First-principles data

We ran r²SCAN+rVV10 on a Fe atom occupying a Rh lattice site (Fe_{Rh}) in trigonal Hf3RhCu2Al3 (P31m) (1-in-6 replacement) and found that its density of states within about 0.4 eV of the Fermi level is 0.597 states/eV per atom. We ran LDA on a Ca atom occupying a Mg lattice site (Ca_{Mg}) (next to 4 Pt and 4 Rh) in trigonal Mg3RhPt2 (P-3m1) (1-in-24 replacement) and found that its density of states within about 0.4 eV of the Fermi level is 0.254 states/eV per atom. We ran optB86b-vdW on tetragonal Ni8AgCu3Sn4 (P4/mmm) and found that its density of states within about 0.4 eV of the Fermi level is 0.554 states/eV per atom. We ran PBEsol on neutral antisite Co on the Ni sublattice (Co_{Ni}) (next to 4 Co and 8 Fe) in orthorhombic Fe6Co3PtNi2 (Imm2) (36-atom supercell) and found that its density of states within about 0.4 eV of the Fermi level is 1.194 states/eV per atom, its spin polarisation near the Fermi level is -24.40 %, its net spin moment of the cell is 65.22 μB and its largest spin moment on one atom is 2.606 μB. We ran HSE06 on a neutral vanadium vacancy defect (Va_{V}) (next to 6 N) in trigonal Nb2VCN2 (P3m1) (48-atom supercell) and found that its density of states within about 0.4 eV of the Fermi level is 0.256 states/eV per atom, its spin polarisation near the Fermi level is 5.18 %, its net spin moment of the cell is 6.036 μB and its largest spin moment on one atom is 0.801 μB. When a neutral Ni vacancy defect (v_{Ni}) (12-fold site) in tetragonal Ni6In2N (P4/mmm) (36-atom supercell) is calculated with HSE06, the density of states within about 0.4 eV of the Fermi level is 0.402 states/eV per atom. We ran r²SCAN+D3(BJ) on a Nb atom occupying a Ta lattice site (Nb_{Ta}) (next to 3 S and 3 Se) in trigonal Hf2Ta2SSe7 (P3m1) (1-in-6 replacement) and found that its density of states within about 0.4 eV of the Fermi level is 0.349 states/eV per atom. When orthorhombic MoPd5CuAg (Fmm2) is calculated with vdW-DF3-opt1, the density of states within about 0.4 eV of the Fermi level is 0.774 states/eV per atom. When cubic Mg6BiSbN (F-43m) is calculated with r²SCAN-L, the density of states within about 0.4 eV of the Fermi level is 0.410 states/eV per atom and the energy of mixing from Mg6Bi2N and Mg6Sb2N in the Fm-3m structure is 3.317 meV/atom. We ran HSE06 on a neutral V vacancy (14-fold site) in V5B2Ge (I4/mcm) (32-atom cell) and found that its density of states within about 0.4 eV of the Fermi level is 0.332 states/eV per atom. We ran SCAN+rVV10 on a Cd atom occupying a vanadium lattice site (Cd_{V}) in Cu3Au-type VIr3 (1-in-8 replacement) and found that its density of states within about 0.4 eV of the Fermi level is 0.592 states/eV per atom. We ran HISS on cubic Sc4Ge3 (I-43d) and found that its density of states within about 0.4 eV of the Fermi level is 0.381 states/eV per atom, its shear modulus (Hill average) is 60.73 GPa, its Young's modulus (Hill average) is 149.2 GPa, its elastic constant C11 is 194.8 GPa, its elastic constant C12 is 40.11 GPa and its elastic constant C44 is 51.62 GPa.